First-principles data

According to LDA, Ni2GeSi (P4/nmm) (remark: doubtful: it includes the strain energy of another functional's geometry) has a ΔEf of -0.4 eV per atom.
According to GGA-PBEsol, CeLi₃Sb₂ (P-3m1) has a calculated bandgap of 0.0 eV.
According to rev-vdW-DF2, Ga₂NiCo (P4/mmm) (P4/mmm ordering, 11% unlike pairs) has a total magnetic moment per atom of 0.0 Bohr magnetons per atom.
According to r²SCAN, hcp ruthenium (under biaxial strain of +1.6% in the (0001) plane) has a D(E) averaged from about 0.2 eV below to about 0.2 eV above EF of 0.788 states/eV per atom, an average band velocity magnitude at EF of 6.912 10⁵ m/s, a ΔE vs. the undeformed cell of 13.43 meV/atom and a mean biaxial stress (tension positive) of 9.925 GPa.